Within r²SCAN with half a core hole, an O atom (neighbours Ga at 1.88 Å (which has 4 O), Ga at 1.89 Å (4 O), Zn at 1.92 Å (4 O)) in amorphous Ga-Zn mixed oxide with a molar Ga-to-Zn ratio of 1:1 (quenched, defect-free, sample ID 6, 1 eV broadening applied, energy calibrant: measured ZnO peak) (remark: not checked against measurements; a learned potential made the glass) is found to have a σ_peak (O K-edge absorption, 1st of 3 peaks) of 1.11 Mb, a maximum cross-section σ_max of O K-edge absorption peak 2 of 3 of 1.24 Mb and an absolute height of the 3rd of 3 oxygen K-edge absorption peaks of 0.76 Mb.
interstitial fluorine in amorphous indium gallium zinc oxide (In:Ga:Zn = 1:2:1) (site-averaged) was studied in HISS (remark: a learned potential made the glass; not checked against measurements; a lower hop is often missed; one hop doesn't show how mobile it is), where its minimum migration barrier for a single F hop in the -1 charge state equals 0.99 eV.
Within HSE06 hybrid DFT, a Ga dangling bond (backed by three N) with Zn in place of the Ga near the interface of Al2O3 on Al0.25Ga0.75N(0001) (0.8 Å into the Al0.25Ga0.75N from interface 1, the Ga face, (0001), of Al0.25Ga0.75N against Al2O3) (remark: one site in one model; a hybrid's energy for a metal is a doubtful reference; not checked against measurements) is found to have a passivation reaction energy (negative if exothermic) exchanging atoms with hcp Zn and α-Ga (Fermi level at mid-gap of Al0.25Ga0.75N) of 0.43 eV.
An N atom (bonded to 2 C and Mo, and to Mo of the surface; one of 2 alike) of intact adsorbed Mo(NtBu)2(NMe2)2 on bare Mo(110) (coverage 0.65 per nm²) was studied in PBEsol ΔSCF on r²SCAN+rVV10 geometries (remark: its lab check passed, but had no case like this; at best metastable, as a reacted form is lower), where its N 1s binding energy (referenced to the Fermi level, calibrated to one measured line) equals 398.73 eV.
Within DD-RSH-CAM, cobalt at an interstitial site in cubic Sc2O3 (remark: a lower state may be missing; less sure for a partly filled d or f shell; a charge may not be stable; the host's gap may be too wide; this method missed its lab check) is found to have a (2−/3−) level relative to the valence band maximum of 7.26 eV and a (2−/3−) level's depth below the conduction band minimum of 0.02 eV.
Within r2SCAN meta-GGA, decohesion at a (10-10) layer of manganese atoms substituting for aluminum in hexagonal Al1 N1 [P63mc, No. 186] (wurtzite-type, 1 Mn per 4 planar primitive cells (1.62 at./nm²), electrically neutral cell, fracture through the 1.79 Å gap between atomic planes, Al and N in the outermost layer of each face) is found to have a max. atomic magnetic moment (rigid cleavage, fully separated) of 3.67 Bohr magnetons.
Within r2SCAN meta-GGA, an O atom (bonded to 4 In; 2.77 Å from the defect) at interstitial H (charge -1; as H on metal; nearest metals Zn at 1.6 Å, In at 2.2 Å, Zn at 2.4 Å, In at 3.1 Å and Zn at 3.1 Å) in amorphous In-Zn oxide (In:Zn = 1:2) (remark: not checked against measurements; a learned potential made the glass; usually not the lowest form at this charge; without the cell's charged background, about 0.2 eV higher per unit of positive charge; with the core hole its sign may differ) is found to have an initial-state contribution to the O 1s binding energy shift from the average over O atoms in the defect-free film of 0.24 eV and an initial-state O 1s core-level binding energy shift relative to the same atom in the defect-free structure of 0.02 eV.
Within r2SCAN meta-GGA, the (3 1 1) surface plane of cubic C [Fd-3m, No. 227] (18.2 Å slab, cut between atomic planes 0.80 Å apart, reconstructed in a cell of 4.36 × 5.03 Å at 107°) (remark: may be a surface state) is found to have an ionization potential (IP) of the highest occupied state of 6.21 eV.
a shorted capacitor of polar (Pca21) ZrO2 (001) between W(110) electrodes (8 cation planes thick, bcc W strained to fit the film, abrupt single-domain model, polarization counted from cubic fluorite, with 1/2 H added for each outermost cation at its top interface, polarized away from the top interface) was studied in LDA on r²SCAN+rVV10 geometries (remark: not checked against measurements), where its internal electric field along the film normal (positive along the polarization) equals 1.8 MV/cm.
Ru(C6H6)(chd) adsorbed on Al-terminated RuAl(100) precovered with 6.2 CH3 per nm² (1.61 nm² cell, chd: 1,3-cyclohexadiene) was studied in r²SCAN+rVV10//rev-vdW-DF2 (remark: the same calculation in rev-vdW-DF2 missed its lab check on clean surfaces), where its adsorption energy, with more negative values meaning stronger binding equals -0.88 eV and its adsorption energy difference from the bare surface (positive if weaker) equals -0.21 eV.
a near-interface H interstitial at coherently strained Al0.5Ga0.5N on GaN(0001) (6.3 Å from interface 1 toward the Al0.5Ga0.5N interior, Ga-face ((0001)) GaN abutting Al0.5Ga0.5N, relaxed to 1 Ga + 1 N bonds at charge +1 and to 2 Al + 1 Ga bonds at charge -1) was studied in TASK (remark: one site in one model; one charge is only metastable; the H stays a proton, with its electrons on the stack's own atoms; the same calculation in HSE06 missed its lab check), where its E(+1/0) − E_V, with E_V of GaN equals 3.50 eV.
Within rev-vdW-DF2//r²SCAN+rVV10, the reaction Hf(OiPr)3* + F* → Hf vacancy + HfF(OiPr)3(g) at a top Hf atom (originally bonded to 6 F; already out on the surface, 6.3 Å from its lattice site) on fluorinated m-HfO2(-111) with 18.3 F/nm² (with surface reconstruction, 1.31 nm² surface cell) (remark: not checked against measurements; includes a rearrangement of the surface; the surface has many rebuilt forms, and lower ones may exist; the surface is metastable, as it has a lower form) is found to have an E_des of the etch product of 2.90 eV.
an MFM capacitor of P4mm-phase PbZr0.5Ti0.5O3 (001) with its O-terminated RuO2(101) top and bottom electrodes shorted (11 cation planes thick, ending in (Zr,Ti)O2, ordered alloy, rutile RuO2 strained to fit the film, abrupt single-domain model) was studied in PBEsol with a finer k-mesh on r²SCAN+rVV10 geometries (remark: the same calculation in HSE06 missed its lab check; the electrode is strained by up to 5.5%; an electrode reconstructed; sensitive to spin), where its n-type Schottky barrier with polarisation pointing away from the interface equals 1.94 eV, its electron Schottky barrier height with polarization pointing toward the interface equals 0.89 eV, its hole injection barrier at the electrode from which the polarization points away equals 0.49 eV and its p-type Schottky barrier with polarisation pointing towards the interface equals 1.53 eV.
Within ωB97M-V/SMD//B3LYP-D4, transition state 1 of OH⁻ cleaving the Si-O bond between Si(CH3)(OH)2 and OSiH3 in an organosilicate low-k dielectric cluster model, in water (6 further explicit waters, etchant at 1 mol/L, associative path; at this point: Si-O forms) is found to have a Si-O Wiberg bond order (bond to the leaving group) of 0.62, an IAO partial charge of the central Si of 1.78 e, a leaving O atom charge (IAO) of -1.03 e and a Si-O Wiberg bond order (forming bond) of 0.23.
Within LDA on r²SCAN+rVV10 geometries, a free-standing (001) film of 6 cation layers cut from monoclinic (P21/c) Hf0.5Zr0.5O2 (Hf and Zr in alternate planes, 2×1 cell, bare, doped with 1 La for Hf and 1 interstitial H per 53 Å² cell, dopants in the second cation layer at the face with the lower vacuum level before doping) (remark: not checked against measurements; includes a move of the H to the surface) is found to have a solution energy relative to hexagonal La2O3, H2O and monoclinic HfO2 of -0.180 eV per La and a doping-induced shift in the vacuum-level offset (high-E_vac side minus low-E_vac side, as assigned before doping) of 0.28 eV.
Within rev-vdW-DF2//r²SCAN+rVV10, the etch step I(g) → I (on its neighbour Si and a further Si), with the surface's Si-Si parted (the first reaction of I• near the Si-Si back bond of (*Si)2(*SiH)SiI) on Si(100)-(2×1):H with one H on each dimer atom (1.18 nm² slab cell) (remark: r2SCAN+rVV10 missed its lab check on barriers; a barrierless path may exist; a lower path may exist; another bond may react more easily; semilocal DFT tends to lower or remove radicals' barriers; the gas has taken charge in one state, which semilocal DFT tends to put too low; the saddle may be that of another motion) is found to have an E(TS) − E(adsorbed state) of 0.36 eV.
A carbon-on-oxygen substitution complexed with a lanthanum-on-zirconium substitution in monoclinic ZrO2 [P21/c, No. 14] (most stable geometry for each charge state) was studied in DD-r²SCAN (remark: not checked against measurements), where its (0/1−) level relative to the valence band maximum equals 3.69 eV, its dε(0/-1)/dP, referenced to the VBM equals -11 meV/GPa and its pressure derivative of the (0/-1) level depth below the conduction-band minimum equals 13 meV/GPa.
Within LAK on r²SCAN geometries, an In atom (bonded to 5 O; 3.89 Å from the defect) at an O vacancy with one H 2.2 Å away (charge -1; as H on metal; the missing O was bonded to 1 In, 1 Ga and 1 Zn; the metals nearest to the vacant site are In at 1.6 Å, Ga at 1.7 Å, Zn at 2.5 Å, Zn at 2.7 Å and Ga at 3.7 Å) in amorphous InGaZnO4 (remark: such values missed their lab check, which had only other elements; a learned potential made the glass; metals trap two of the electrons, and in HSE06 such forms are almost never as stable as charge +1) is found to have a nuclear quadrupole interaction constant C_Q(¹¹⁵In) of -160 MHz.
crystalline BP (F-43m) containing 3.12 Te_P impurities per hundred P sites (1.3×10²¹ cm⁻³) (without spin-orbit coupling, periodic arrangement of neutral dopant atoms, undoped bulk r2SCAN cell dimensions) was studied in TASK on r²SCAN geometries (remark: not checked against measurements), where its valence-band shift ΔE_v relative to the undoped crystal, aligned at the host cores equals -0.046 eV, its spectral weight retained by the valence band edge equals 99 %, its Te share of the VB edge equals 2.4 %, its shift of the conduction band minimum on doping, referenced to the host atomic cores equals -0.103 eV, its Bloch character retained by the conduction band edge equals 99 % and its Te character at the bottom of the conduction band equals 4.8 %.
Within PBEsol on HSE06 geometries, Si on In's site next to a vacancy of In in zinc-blende InP [F-43m] (charge -1, spin 1/2, about C1 symmetry, nucleus: P with 3 In at 2.55 to 2.56 Å, with the most spin) is found to have a N↑ − N↓ in the atom's Voronoi cell of 0.561 electrons.
A nitrogen-on-arsenic substitution complexed with a vacant arsenic site in As1 Ga1 (charge +3, atom: As with 4 Ga at 2.45 to 2.51 Å, 3.9 Å from the defect) was studied in PBEsol ΔSCF on r²SCAN geometries (remark: such values missed their lab check; one k-point can split like atoms by about 0.3 eV), where its As 3d core-level binding energy shift from the defect-free crystal equals 0.73 eV.
Within DFT (PBEsol), Zr at the coincidence interface of Rh(111) with β-Si3N4(0001) (one solute atom per 1.56 nm², matched at 25:3 surface cells, rotated by 30°, Si3N4 strained by 2% and 2%) (remark: the same calculation in r2SCAN missed its lab check; an idealized interface, with no sites tried inside the Si3N4; the fracture surfaces are metastable) is found to have an effect of solute on work of separation, per solute atom, Rice-Wang (positive = cohesion-enhancing, negative = embrittling), Rh-side fracture surface carrying the solute of 0.86 eV.
Within r2SCAN meta-GGA, cubic Ni [Fm-3m, No. 225] (stretched along [111], otherwise unconstrained) (remark: not checked against measurements; in PBEsol an instability sets in before the peak) is found to have an engineering strain corresponding to the ideal tensile strength of 25 %.
Within LAK on r²SCAN geometries, an O atom (bonded to 3 In and 1 Ga; 3.53 Å from the defect) at interstitial H (charge -1; as a hydroxyl; nearest metals Zn at 2.4 Å, In at 2.7 Å, In at 3.1 Å, Ga at 3.1 Å and Ga at 3.2 Å) in amorphous 4:1:1 indium-gallium-zinc oxide (remark: such values missed their lab check; a learned potential made the glass; it may ionize in a larger cell; metals trap two of the electrons, and in HSE06 such forms are almost never as stable as charge +1; includes a lasting rearrangement of the glass) is found to have a ¹⁷O NMR quadrupolar coupling parameter C_Q of -2.40 MHz.